Simulation summary

Calculations on Cu diffusion along the coincidence interface of Ir(111) with Ti-terminated TiN(111) (matched at 16:13 surface cells, rotated by 13.9°, TiN strained by 0.8% and 0.8%) with r2SCAN (remark: this method missed its lab check; an idealized interface; metastable, as the host can rebuild around the defect) yield a relative stability of the Cu_Ir–V_Ir pair (energy above the most stable Cu state there) of 1.26 eV.